Simulation summary

| crystal | theory | remark | result |
|---|---|---|---|
| the reaction Rh(CH2CHCHCH2)(Cp)* → Rh(CH2CHCHCH2)* + (Cp)* on Rh(111) | rev-vdW-DF2 | this method missed its lab check; the saddle has no imaginary mode on a rigid slab | barrier height from the adsorbed reactant to the transition state 0.00 eV; apparent activation barrier, referenced to the gas-phase reactant -2.83 eV |
| decomposition of surface-bound CF3C(O)CHC(CF)O to surface-bound CC(O)CHC(CF3)O and fluorine adatom on Ru(0001) | RPBE//rev-vdW-DF2 | - | barrier height from the adsorbed reactant to the transition state 0.52 eV |
| elementary step CCCHCO* + * → CHCO* + C2* on Mo(110) | r2SCAN+rVV10//rev-vdW-DF2 | the same calculation in rev-vdW-DF2 missed its lab check | barrier height from the adsorbed reactant to the transition state 0.80 eV |
| Ni(CH2CHCH2)2 dissociation into Ni(CH2CHCH2) and CH2CHCH2 on the Ni-terminated (100) surface of δ-Ni2Si (lattice axes b < a < c) | RPBE//rev-vdW-DF2 | - | barrier height from the adsorbed reactant to the transition state 0.13 eV; apparent activation barrier, referenced to the gas-phase reactant -1.05 eV |